Calculated properties

Formula, Space group, Case, Functional, Remark, Isotropic hyperfine constant a of yttrium-89 [MHz], Anisotropic ⁸⁹Y hyperfine parameter b (A∥ = a + 2b) [MHz]
cubic Y2O3, -, "Fe_{Y} center, charge +1, spin 2, on the Y site with 6 O at a mean 2.28 Å, about Ci symmetry, nucleus: Y with 6 O at 2.23 to 2.33 Å, 4.01 Å from the atom with the most spin, mean of 2 alike", HSE06 hybrid DFT, hardly checked against measurements for such a metal; the isotropic part lacks core polarization, -0.45, -0.13
o-HfO2, "Pca21, no. 29", "Y_{Hf}-H_{i}, charge +1, spin 1/2, about C1 symmetry, nucleus: Y with 8 O at 2.14 to 3.06 Å and 1 H at 2.75 Å, part of the defect, 2.39 Å from the atom with the most spin", HSE06 hybrid DFT, the electron may be partly the host's own; the isotropic part lacks core polarization, 1.30, -0.55